Crystal, Symmetry, Case, Method, Remark, Formation energy E_f [eV]
LiPdH, P4/mmm, "neutral H vacancy, 48-atom cell, from the pure elements", HSE06 hybrid DFT, doubtful: it includes the strain energy of another functional's geometry, 0.12
Ni6PtGe, P-6m2, "neutral hydrogen interstitial, 24-atom supercell, referenced to the pure elements", HSE06 hybrid DFT, doubtful: it includes the strain energy of another functional's geometry, -0.03
SnZnCa, F-43m, "neutral vacancy on the tin sublattice, 24-atom supercell, referenced to the pure elements", r2SCAN meta-GGA, -, 2.83
AlHf2N MAX phase, -, "neutral nitrogen antisite on the aluminum site, 32-atom supercell, referenced to the pure elements", rev-vdW-DF2, doubtful: it includes the strain energy of another functional's geometry, 1.01
V2Ru3Ir3, Pm, "neutral Ru-on-V antisite (site 1 of 2), 32-atom cell, from the pure elements", HSE06 hybrid DFT, doubtful: it includes the strain energy of another functional's geometry, 0.75
BiMgRb, P4/nmm, "neutral vacancy on the magnesium sublattice, 24-atom supercell, referenced to the pure elements", r2SCAN+rVV10, doubtful: it includes the strain energy of another functional's geometry, 2.35
TiHf5C2N4, P-3m1, "neutral vacancy on the hafnium sublattice (site 1 of 3), 36-atom supercell, referenced to the pure elements", r2SCAN meta-GGA, -, 4.98
GaIn2AsSb2, P-4m2, "neutral indium antisite on the arsenic site, 24-atom supercell, referenced to the pure elements", r2SCAN meta-GGA, -, 1.91
Mo3WSe7Te, Pm, "neutral vacancy on the selenium sublattice (site 7 of 7), 24-atom supercell, referenced to the pure elements", HSE06 hybrid DFT, doubtful: it includes the strain energy of another functional's geometry, 3.10
SrRuFeGe2, I-4m2, "neutral Sr vacancy, 25-atom cell, from the pure elements", MACE-MPA-0 (machine-learned potential), -, 3.17
2H-SnS2, -, "neutral tin self-interstitial, sulfur-rich, 27 atoms/cell", rev-vdW-DF2, -, 2.68
SnTi2ZrS8, P2/m, "neutral tin antisite on the titanium site (site 2 of 2), 24-atom supercell, referenced to the pure elements", rVV10, -, 3.15
In2S, R-3m, "neutral S vacancy, 24-atom cell, In-rich", PET-OMAD-S (machine-learned potential), -, 0.54
Ca2Pt3CuGa4, P-4m2, "neutral Ga-on-Pt antisite (4-fold site), 30-atom cell, from the pure elements", DFT (PBEsol), -, 0.88
NbZr3C4, Cmmm, "neutral vacancy on the carbon sublattice (next to 1 Nb and 5 Zr), 32-atom supercell, referenced to the pure elements", r2SCAN meta-GGA, -, 1.25
HgCd2MgS4, P3m1, "neutral vacancy on the magnesium sublattice, 32-atom supercell, referenced to the pure elements", r2SCAN meta-GGA, -, 6.14